r²SCAN+rVV10 predicts that ZrO₂:La,Gd (P21/c monoclinic), La on 6.25% and Gd on 6.25% of cation sites, compensating vacancies on 3.12% of O sites (stress-free, Zr₂₈La₂Gd₂O₆₂ SQS supercell, one configuration) has an effective coordination number (ECN) of O of 3.3 and an average first-shell bond length of O of 2.152 Å.
r²SCAN gives tetragonal (P42/nmc) Hf0.5Zr0.5O2 with Ca on 3.12% of the cation sites and compensating vacancies on 1.56% of the O sites (clamped to the polar phase's (001) plane at -1% biaxial strain, in its own lowest orientation, one quasi-random Zr16Hf15CaO63 cell) (remark: the same calculation in r2SCAN+rVV10 missed its lab check) an ε_r^S (static, mean) of 57.5, an out-of-plane static permittivity at fixed strain, fourfold axis in plane of 79.5, a minimum principal value of the static relative permittivity tensor at fixed strain of 19.1, an ε_2^S (static, ε_1^S ≤ ε_2^S ≤ ε_3^S, principal values) of 73.7 and a largest eigenvalue of the static dielectric tensor at fixed strain of 79.6.
scalar-relativistic LDA gives an isolated neutral Be–As atom pair (energies in the center-of-mass system, collision at zero impact parameter, lowest state found) (remark: not checked against measurements) a minimum approach distance at an energy of 1 eV of 1.520 Å, a minimum approach distance at an energy of 3 eV of 1.430 Å, a minimum approach distance at an energy of 10 eV of 1.226 Å, a minimum approach distance at an energy of 30 eV of 0.975 Å, a minimum approach distance at an energy of 100 eV of 0.703 Å and a minimum approach distance at an energy of 300 eV of 0.504 Å.
TASK on r²SCAN+rVV10 geometries gives 2H-MoS2 (P63/mmc) with As on 6.25% of the S sites (2.3×10²¹ cm⁻³) (bulk layered crystal, periodic array of neutral dopants, at the undoped r2SCAN+rVV10 lattice, no spin-orbit coupling) (remark: not checked against measurements; the band is ill-defined at some k-points) a spectral weight of the unfolded band at the Fermi surface of 59 %, an As-derived fraction of the band at the Fermi level E_F of 9.6 % and a contribution of the replaced host atom to the band at the Fermi surface before doping of 2.3 %.
PBEsol (partly with r²SCAN force constants) + T-matrix and Boltzmann transport gives an As-for-N substitution (AsN) in beta-N₄Si₃ (As_N at Wyckoff position 6h, q = 0, relaxed off-center, defect concentration 1 × 10²⁰ cm⁻³, T = 300 K, within the RTA) (remark: the same calculation in r2SCAN missed its lab check; may not be converged in the phonon mesh; this method makes the pure crystal's conductivity far too high) a frequency below which phonons carry 50% of the heat of 3.6 THz and a cutoff phonon mean free path for 50% accumulation of κ_lat of 65 nm.
r²SCAN predicts that wurtzite GaN with In on 33.3% of the cation sites ((0001) film at 0% biaxial strain, one quasi-random Ga32In16N48 cell) (remark: not checked against measurements) has a clamped static relative permittivity perpendicular to the c axis of 10.77 and an ε_∥(0) for E ∥ c at fixed strain of 11.96.
r²SCAN + T-matrix and Boltzmann transport gives a Li-for-Si substitution (LiSi) in 4H-CSi (4H polytype, quasi-cubic Si site, charge q = 0, spin moment 3 μ_B, defect density 1 × 10²⁰ cm⁻³, orientational average) (remark: this method missed its lab check; leaves out scattering by the defect's spin or reorientation; the change in the bonds probably reaches beyond the atoms calculated) a 300 K lattice thermal conductivity with phonon MFPs boundary-limited to 20 nm of 23.3 W/m·K, a 300 K lattice thermal conductivity with phonon MFPs boundary-limited to 100 nm of 47.9 W/m·K and a 300 K lattice thermal conductivity with phonon MFPs boundary-limited to 1000 nm of 89.6 W/m·K.
DD-r²SCAN gives a Mn-for-Zn substitution (MnZn) in zincite (OZn) (net spin moment: 4 μB for charge +1, 5 μB for charge 0) (remark: such values missed their lab check) an E_rel (q = +1, from the q = 0 geometry) of 1.09 eV, a mean number of phonons emitted (Huang–Rhys factor) on relaxing in charge state +1 from the charge 0 geometry of 18, an effective vibrational quantum ħΩ at charge +1 along the generalized coordinate Q between charge states +1 and 0 of 60 meV, an E_rel (q = 0, from the q = +1 geometry) of 1.28 eV, a mean number of phonons emitted (Huang–Rhys factor) on relaxing in charge state 0 from the charge +1 geometry of 24 and an effective vibrational quantum ħΩ at charge 0 along the generalized coordinate Q between charge states +1 and 0 of 52 meV.
rev-vdW-DF2//r²SCAN+rVV10 predicts that the reaction Sn(acac)* + F* + Hacac(g) → Sn(acac)2* + HF(g) at a top Sn atom (originally bonded to 6 F) on (001) SnF₄ (in-plane supercell area: 1.65 nm2) (remark: not checked against measurements) has a reaction energy for uptake of the ligand of -0.20 eV.
LAK on r²SCAN geometries gives an H atom (neighbours Ga at 1.61 Å (which has 3 O), Zn at 1.74 Å (3 O); nearest O at 2.77 and 2.81 Å) at an O vacancy holding one H (charge 0; as H on metal; the missing O was bonded to 1 Ga and 3 Zn; nearest metals Ga at 1.6 Å, Zn at 1.8 Å, Zn at 2.2 Å, Zn at 3.7 Å and Zn at 3.8 Å) in low-density non-crystalline InGaZnO₄ (mass density 4.75 g/cm³) (remark: not checked against measurements; a learned potential made the glass; this form is never the stable one in HSE06) an isotropic ¹H HFCC of 2.4 MHz, a principal ¹H hyperfine coupling constant of least magnitude of 1.2 MHz, a principal ¹H hyperfine coupling constant of intermediate magnitude of 1.7 MHz and a principal value of A(¹H) with the largest magnitude of 4.4 MHz.
GGA-PBEsol predicts that B-La co-doped wurtzite AlN with 12.5% B and 12.5% La on the cation sites (no applied stress, one SQS realization with cell contents Al₃₆B₆La₆N₄₈, uniformly poled (one domain)) (remark: not checked against measurements) has a C11 of 202 GPa, a C12 of 88 GPa, a C13 of 105 GPa, a C33 of 267 GPa and a C44 of 72 GPa.
LAK predicts that β-IrSn₄ (relaxed using the r2SCAN functional) has an areal ballistic conductance for transport normal to the (001) plane of 0.246 ×10¹⁵ S/m², an areal ballistic conductance for transport normal to the (100) plane of 0.334 ×10¹⁵ S/m², an areal ballistic conductance for transport normal to the (110) plane of 0.347 ×10¹⁵ S/m², an areal ballistic conductance for transport normal to the (101) plane of 0.334 ×10¹⁵ S/m² and an areal ballistic conductance for transport normal to the (111) plane of 0.346 ×10¹⁵ S/m².